Sn4SeS3 [Cm] (Cm order with 40% unlike pairs) was studied in PET-MAD-S 1.6 (machine-learned potential) (remark: doubtful: it includes the strain energy of another functional's geometry), where its energy relative to the Cm ordering with 50% unlike pairs equals 0.282 meV per atom.
Within DFT-r2SCAN, AcCd₂BiO₆ [R3] (-3.6% biaxial strain in the (0001) plane, other dimensions held) is found to have an electron band mass of 0.30 m0.
Within DFT (LDA), FeCo4Pt [P6/mmm] is found to have a density of states within about 0.2 eV of the Fermi energy of 0.855 states/eV per atom, a spin polarization around the Fermi energy of -61.62 % and a maximum local spin moment of 2.587 μ_B.
Within DFT-HSE06, Sr₂BiI [P4/mmm] (on the lattice of Ca2BiI) is found to have a theoretical band gap of 0.00 eV.